DFT results

Task: estimate the transition-state theory on r²SCAN+rVV10 result for the reaction Si-N + H2O → Si-OH + H-N of one molecule with one Si-N bond in Si4O5N2 in non-crystalline form (at one 1.73 Å bond picked as typical, with the attacked Si bonded to 2 O and 2 N, and the leaving N to 3 Si at angles of 107° and 129° to the bond) (remark: not checked against measurements; a learned potential made the glass; other bonds change too; may be several orders of magnitude too high; the attacked bond doesn't fully break; no tunnelling or back reaction).
Answer: log₁₀ of the pseudo-first-order rate constant per bond in s⁻¹, in equilibrium with gas at 1 bar and 25 °C -17.0

Q: What does rev-vdW-DF2//r²SCAN+rVV10 give for HCl on fluorinated rutile SnO2(110) (4.7 terminal F and 4.7 bridging F per nm²) (coverage 0.78 per nm², intact) (remark: not checked against measurements; depends on the slab's thickness)?
A: The E_ads (negative for stable adsorption) is -0.28 eV.

Q: What does RPBE//rev-vdW-DF2 give for the surface step CH3N(ads) → CH2N(ads) + H(ads) on CsCl-structured RuSi(110) with mixed Ru/Si termination (remark: not checked against measurements)?
A: The reaction energy with each species adsorbed separately is 0.36 eV.

Task: estimate the r2SCAN meta-GGA result for vacancy-assisted ruthenium migration in TaN (tantalum(III) nitride) (space group P-6m2, hexagonal) (on Ta's site, paired with a vacancy of Ta).
Answer: Bader charge on Ru in the most stable configuration 0.53 e, μ(Ru) in the lowest-energy state 0.0 μB, ΔV_rel (ground state) -3.1 Å^3 and shortest Ru-N distance in the lowest-energy state 1.95 Å

Q: What does ωB97M-V//ωB97X-D3(BJ) give for gaseous SiF2ClBr (name: bromochlorodifluorosilane)?
A: The Br 4p AO contribution to the ionized MO (vertical ionization) is 81 %, the Cl 3p AO contribution to the ionized MO (vertical ionization) is 17 % and the √⟨r²⟩ of the orbital emptied upon vertical ionization is 1.8 Å.

Task: estimate the r²SCAN+rVV10 result for hexamethyldisilazane adsorbed on pristine (100) surface of TiN (1.16 nm² cell) (remark: not checked against measurements).
Answer: E_ads of the molecule (negative = bound) -1.00 eV

Task: estimate the TASK result for an O vacancy near the interface of HfO2 on SiO2 on Si(001) (1.6 Å into the amorphous HfO2 from interface 2, the first interface of SiO2 with HfO2, at a site bonded to 3 Hf) (remark: one site in one model; one charge is only metastable; the glass itself may hold the carrier; the defect moves or rebonds away from this site; the same calculation in HSE06 missed its lab check).
Answer: Et − Ev (+1/0), Si 1.31 eV and Et − Ev (0/-1), Si 1.47 eV

Q: What does RPBE//rev-vdW-DF2 give for CH3NH2 adsorbed on Ni(111) (remark: the same calculation in rev-vdW-DF2 missed its lab check)?
A: The adsorption energy (negative values indicate binding) is -0.46 eV and the energy of formation from CH4(g), NH3(g) and H2(g) is 0.70 eV.

Q: What does ωB97X-D3(BJ) give for gaseous SiCl2(OSiH3) (name: dichloro(siloxo)silicon)?
A: The highest Hirshfeld-partitioned spin population at a single Cl center is 0.12 and the Hirshfeld spin population on the siloxo ligand is 0.08.

Q: What does r²SCAN-D4//ωB97X-D3(BJ) give for the gas-phase dissociative ionization e⁻ + Si(nPr)(OMe)3 → Si(nPr)(OMe)2 + OCH3⁺ (rearranged) + 2 e⁻ (remark: not checked against measurements)?
A: The 0 K thermochemical threshold energy is 12.32 eV.

Task: estimate the r2SCAN meta-GGA result for interstitial F in amorphous InGaZnO4 (at a site where it rests at charge -1 as a fluoride ion, with F bonded to Zn at 1.95 Å, Ga at 2.06 Å, Zn at 2.43 Å, Fermi level at the conduction band minimum, against ½F2) (remark: a learned potential made the glass; not checked against measurements; one site in one model; includes a lasting rearrangement of the glass).
Answer: E_f (q = -1) -3.09 eV

Q: What does r²SCAN on HSE06 geometries give for a Ti_i center in monoclinic hafnium(IV) oxide (space group P2_1/c, monoclinic) (charge -1, spin 1/2, about C1 symmetry, nucleus: Hf with 7 O at 2.03 to 2.27 Å, 5.09 Å from the atom with the most spin) (remark: hardly checked against measurements for such a metal; the orbital term is left out, and may be large; the isotropic part lacks core polarization)?
A: The A_iso(¹⁷⁷Hf) is 7.81 MHz and the axial hyperfine constant b of hafnium-177 with A∥ = a + 2b is -0.22 MHz.

Q: What does DFT (PBEsol) give for perovskite SrTiO3 with 3 Ba for Sr in 4 formula units (lowest arrangement found, (001) film clamped to the lattice of SrVO3, space group P4mm, pseudocubic axes a ≤ b) (remark: not checked against measurements; functionals give different forms of the perovskite cell; for one orientation of the dopants; the cell is polar, so this may be a frozen ferroelectric's response; omits the quantum motion that keeps real SrTiO3 non-polar; includes local shifts around the defects)?
A: The ionic polarization calculated from formal charges is 42.0 μC/cm².

Task: estimate the PBE0-D3(BJ)//ωB97X-D3(BJ) result for the gas-phase dissociative ionization e⁻ + Ti(C5Me5)(OMe) → Ti(OMe)⁺ + C5Me5 + 2 e⁻ (remark: not checked against measurements).
Answer: 0 K thermochemical threshold energy 10.36 eV

Task: estimate the HSE06 on r²SCAN geometries result for an In atom (neighbours O at 2.05, 2.15, 2.26, 2.40 and 2.64 Å; H at 1.72 Å; nearest metal Ga at 3.20 Å; 1.72 Å from the defect) at interstitial H (charge -1; as H on metal; nearest metals In at 1.7 Å, Ga at 2.5 Å, Ga at 2.6 Å, Ga at 3.3 Å and Ga at 3.3 Å) in amorphous In-Ga-Zn oxide (In:Ga:Zn = 2:2:1) (remark: such values missed their lab check, which had only other elements; a learned potential made the glass; the structure isn't a minimum in HSE06; usually not the lowest form at this charge).
Answer: QCC C_Q for In-115 -571 MHz and electric-field-gradient (EFG) asymmetry η 0.84

Task: estimate the PBE0-D3(BJ) result for the gas-phase reaction Si(OH)(OtBu)3 + HF → SiF(OH)(OtBu)2 + tBuOH.
Answer: imaginary frequency of the transition state (absolute value) 301 cm-1, interatomic distance between fluorine and hydrogen in the transition state, for the bond that breaks 1.357 Å, interatomic distance between silicon and oxygen in the transition state, for the bond that breaks 1.775 Å, length of the incipient O-H bond at the first-order saddle point 1.046 Å and length of the incipient Si-F bond at the first-order saddle point 2.102 Å

Task: estimate the r²SCAN+rVV10 result for the reaction O-H* + WCl5 → O-WCl4* + HCl at a full inhibitor layer of acetic acid (bound by AcOH + OH* → C2H3O2* + H2O; 3.4 per nm²) on amorphous SiO2 with 4.1 OH per nm² (1.45 nm² cell) (remark: not checked against measurements; one patch of a glass that a learned potential made; the slab has a lower form).
Answer: transition-state energy relative to the separated reactants 1.34 eV, Ea from the adsorbed state 2.64 eV, ΔETS, inhibited minus uninhibited surface, each at its best site 1.89 eV, ΔE_rxn (separated reactants → adsorbed products) 1.06 eV and overall energy change of reaction from isolated reactants to isolated products -0.20 eV

Q: What does rev-vdW-DF2 give for the CH2CH2CH2C/Ru(0001) adsorption system?
A: The shortest C–Ru bond length between adsorbate and surface is 2.02 Å, the shortest H–Ru bond length between adsorbate and surface is 2.00 Å, the maximum C-C bond length within the adsorbate is 1.54 Å and the C-H bond length of the adsorbed species is 1.15 Å.

Q: What does optB88-vdW//rev-vdW-DF2 give for the reaction CH3C(CH2)NC(CH3)N* → CH3C(CH)NC(CH3)N* + H* on Al/Ni-terminated NiAl(110) (remark: the same calculation in rev-vdW-DF2 missed its lab check)?
A: The forward activation barrier from the adsorbed reactant is 0.84 eV.

Task: estimate the CCSD(T)//ωB97X-D3(BJ) result for the gas-phase abstraction IrF6 + SiH3 → IrF5 + SiH3F (remark: the same calculation in ωB97M-V missed its lab check on transition metals' reaction enthalpies; a ground state's spin is unsure; strong spin-orbit coupling is left out).
Answer: ΔH_rxn at 298 K -313.6 kJ mol⁻¹

Q: What does r2SCAN meta-GGA give for an O atom (bonded to 4 In at 2.12 to 2.28 Å) in amorphous In2O3 (defect-free, quenched sample 4) (remark: such values missed their lab check; a learned potential made the glass)?
A: The nuclear quadrupole coupling constant C_Q of ¹⁷O is -3.15 MHz and the electric-field-gradient (EFG) asymmetry η is 0.43.

Task: estimate the RPBE ΔSCF on r²SCAN+rVV10 geometries result for a surface Ru atom (bonded to 6 Al and 4 Ru, and to Hf of the adsorbate; 0.1 Å below the adsorbate-free surface's top heavy atom) beside reacted HfCl4 (split into Cl3Hf (on Al and Ru) and Cl (on Al and Ru)) on bare, unpassivated (110) RuAl (coverage 1.00 per nm²) (remark: its lab check passed, but had no case like this; its calibration, in a metal, may not carry over; other products may be lower).
Answer: EB(Ru 3d5/2) (EF = 0, calibrated to one experimental line) 278.85 eV

Task: estimate the CCSD(T)//ωB97X-D3(BJ) result for the gas-phase dissociation Zr(MeCp) → Zr + MeCp (remark: not checked against measurements; a ground state's spin is unsure; an atom's spin-orbit lowering may be too small).
Answer: bond dissociation energy D_0 3.97 eV

Q: What does DFT (PBEsol) give for wz-AlN with a cation-site Sc concentration of 33.3% ((0001) film at -1% biaxial strain, one quasi-random Al32Sc16N48 cell) (remark: the same calculation in r2SCAN+rVV10 missed its lab check)?
A: The piezoelectric coupling coefficient kt^2 is 17.4 %.